First-principles data

- Ba2Pt4AuIn3 (space group P-4m2): r2SCAN plasma frequency ω_p 4.23 eV, √⟨v_F²⟩ 6.00 ×10⁵ m/s, product of electrical resistivity ρ and carrier mean free path λ 17.5 ×10⁻¹⁶ Ω m², ω_p,min 2.79 eV, largest principal plasma frequency 4.79 eV, ρλ product along the best axis 13.9 ×10⁻¹⁶ Ω m²
- AgCu2Se2 (space group P-3m1): r²SCAN+rVV10 ε″ (interband, 3 eV) 8.6, ε″ (interband, 5 eV) 8.5
- Sn3S2I2 (space group C2/m): r²SCAN+rVV10 electron effective mass m* 0.27 mₑ
- InPd₆W (space group P4/mmm): r2SCAN magnitude of the W spin magnetic moment with spin-orbit coupling 0.00 μB, total spin moment (SOC included) 0.00 μB per formula unit
- Tl3TbBi2Te6 (space group C2/m): r²SCAN+rVV10 (remark: 4f levels left out) energy above the ground-state hull 7 meV/atom, theoretical density 7.81 g cm⁻³, formation energy E_f calculated with spin–orbit coupling (SOC) -0.575 eV per atom
- AsTe₃ (space group R3̄m): r²SCAN+rVV10 minimum As–Te interatomic distance 2.95 Å, smallest tellurium–tellurium separation d_min 3.17 Å
- SrPt2Si2 (space group P4/nmm): r2SCAN zz component of the Sr electric-field-gradient tensor in its principal axis system 2.02 ×10²¹ V/m², η of the EFG at Sr 0.00, Sr quadrupolar coupling magnitude 14.9 MHz, highest pure quadrupole resonance frequency of strontium 2.48 MHz
- Zr3SnS (space group Pnma): r2SCAN Fermi-level DOS including spin-orbit effects 0.40 per eV per atom